| Crystal | Symmetry | Case | Functional | Remark | Energy of substitution [eV] |
|---|---|---|---|---|---|
| A15 Mo$_3$Sn | - | tantalum at the tin position (Ta$_{Sn}$), sublattice concentration 1/8 | HSE06 hybrid DFT | - | -0.02 |
| ordered CdS$_{0.25}$Te$_{0.75}$ | #38 | arsenic at the tellurium position (As$_{Te}$) (site 2 of 2), sublattice concentration 1/12 | HSE06 hybrid DFT | doubtful: it includes the strain energy of another functional's geometry | 1.91 |
| Hf$_4$GaSnN$_2$ | #187 | niobium at the hafnium position (Nb$_{Hf}$) (site 2 of 2), sublattice concentration 1/16 | DFT (PBEsol) | - | 0.83 |
| Ag$_3$Sn | #221 | lithium at the silver position (Li$_{Ag}$), sublattice concentration 1/24 | HSE06 hybrid DFT | - | -0.74 |